Calculated properties

Q: What does rev-vdW-DF2 give for Mo(NH2)F2_ads → MoF2_ads + NH2_ads on Mo2N(001) (β phase, Mo/N surface termination) (remark: this method puts whole depositions too far uphill)?
A: The surface reaction energy ΔE, each adsorbate in its own cell is 0.30 eV.

Task: estimate the r2SCAN+rVV10//rev-vdW-DF2 result for the reaction Ti(HN(CH3)2)(N(CH3)2)(NH2)* → Ti(N(CH3)2)(NH2)* + HN(CH3)2* on N/Ti-terminated TiN(100) (remark: this method puts whole depositions too far uphill).
Answer: surface reaction energy ΔE, each adsorbate in its own cell -0.06 eV

Task: estimate the rev-vdW-DF2 result for the surface step TiI4* + AlH2* → AlH2I* + TiI3* on the aluminum-terminated (110) face of Al3Ti (remark: this method puts whole depositions too far uphill).
Answer: surface reaction energy ΔE, each adsorbate in its own cell -0.28 eV

Task: estimate the rev-vdW-DF2 result for the reaction AlH2(dmap)* → AlH(dmap)* + H* on Al/Ni-terminated NiAl(110) (dmap: 1-dimethylamino-2-propoxide) (remark: this method puts whole depositions too far uphill).
Answer: surface reaction energy ΔE, each adsorbate in its own cell -0.23 eV

Task: estimate the ωB97M-V//r2SCAN+rVV10 result for the reaction O-H* + BuCHCH2 → O-(BuCHCH2·H)* (BuCHCH2 = 1-hexene) on methylated amorphous SiO2 with 2.8 Si-CH3/nm² and 1.4 OH/nm² (model of SiOCH) (1.45 nm² cell) (remark: not checked against measurements; one patch of a glass that a learned potential made; the slab may have a lower form).
Answer: energy of the adsorbed products relative to the separated reactants -1.18 eV

Q: What does r2SCAN+rVV10 give for the reaction Cl(g) + H* → HCl(g) (abstraction by a radical) at a surface Ge atom next to Si on H-covered Si(001)-2×1 (2.36 nm² cell) (remark: not checked against measurements)?
A: The overall reaction energy, from separated reactants to separated products is -1.39 eV, the reaction energy from separated reactants to adsorbed products, before desorption is -1.60 eV and the desorption energy of the gaseous product is 0.22 eV.

Task: estimate the r2SCAN+rVV10//rev-vdW-DF2 result for the reaction MoH2Cp2* + H* → MoHCp2* + H2* on Si-terminated tetragonal MoSi2(112) (remark: this method puts whole depositions too far uphill).
Answer: surface reaction energy ΔE, each adsorbate in its own cell 0.14 eV

Q: What does r2SCAN+rVV10 give for the reaction [C2H3O2]* + HfCl4 → Cl* + [C2H3O2]HfCl3* at a full inhibitor layer of acetic acid (bound by AcOH → C2H3O2* + ½ H2; 6.8 per nm²), less one molecule per cell, on bare Co(0001) surface (1.47 nm² cell) (remark: not checked against measurements)?
A: The energy of the adsorbed products relative to the separated reactants is -2.06 eV.

Task: estimate the RPBE//rev-vdW-DF2 result for the reaction Ta(N(CH3)2)* → Ta(CH3NCH2)* + H* on Si-terminated TaSi2(10-12) (remark: this method puts whole depositions too far uphill).
Answer: surface reaction energy ΔE, each adsorbate in its own cell 0.32 eV

Task: estimate the r2SCAN+rVV10//rev-vdW-DF2 result for the dissociation of Rh(cyclo[CCHCHCHCH])(C2H4)2* into Rh(C2H4)2* and cyclo[CCHCHCHCH]* on Al/Rh-terminated RhAl(110) (remark: this method puts whole depositions too far uphill).
Answer: surface reaction energy ΔE, each adsorbate in its own cell 0.09 eV

Q: What does RPBE//rev-vdW-DF2 give for the reaction SiOCH(CH2N(CH3)2)(CH3)* → dmap* + Si* on Cu(111) (dmap: 1-dimethylamino-2-propoxide) (remark: not checked against measurements)?
A: The surface reaction energy ΔE, each adsorbate in its own cell is 1.16 eV.

Task: estimate the optB88-vdW//r2SCAN+rVV10 result for the reaction Ta(NMe2)5 → C10H29N5Ta* + H* (by C-H scission; Ta(NMe2)5 = pentakis(dimethylamido)tantalum) at a full inhibitor layer of (dimethylamino)trimethylsilane (bound by SiMe3(NMe2) → SiC5H14N* + ½ H2; 1.9 per nm²) on bare Ru(0001) surface (1.57 nm² cell) (remark: not checked against measurements; the inhibitors move aside, over an unknown barrier).
Answer: energy of the adsorbed products relative to the separated reactants 0.00 eV

Q: What does optB88-vdW//r2SCAN+rVV10 give for the reaction MoCl5 → MoCl5* (between the inhibitors) at a full inhibitor layer of butylamine (bound by BuNH2 → C4H10N* + ½ H2; 5.9 per nm²) on bare Mo(110) (1.54 nm² cell) (remark: not checked against measurements; the inhibitors move aside, over an unknown barrier)?
A: The energy of the adsorbed products relative to the separated reactants is -2.87 eV.

Q: What does optB88-vdW//rev-vdW-DF2 give for the loss of one O atom from adsorbed CHCO to the Ir(111) surface, leaving CHC* and O* (remark: not checked against measurements)?
A: The surface reaction energy ΔE, each adsorbate in its own cell is 0.74 eV.

Q: What does rev-vdW-DF2//r2SCAN+rVV10 give for the reaction O-H* + HfCp2Cl2 → O-Hf(C5H5)2Cl* + HCl (HfCp2Cl2 = dichlorobis(cyclopentadienyl)hafnium) on a-HfO2 slab with 6.7 surface OH per nm² (1.19 nm² cell) (remark: not checked against measurements; one patch of a glass that a learned potential made)?
A: The energy of the adsorbed products relative to the separated reactants is -0.58 eV, the energy of the separated products relative to the separated reactants is -0.13 eV and the desorption energy of the gaseous by-product is 0.46 eV.

Task: estimate the rev-vdW-DF2//r2SCAN+rVV10 result for the reaction Si(nPr)(OMe)3 → Si(nPr)(OMe)2* + OMe* (Si(nPr)(OMe)3 = trimethoxy(propyl)silane) on a-TiO2 slab with 4.1 surface OH per nm² (1.46 nm² cell) (remark: not checked against measurements; one patch of a glass that a learned potential made).
Answer: energy of the adsorbed products relative to the separated reactants -1.31 eV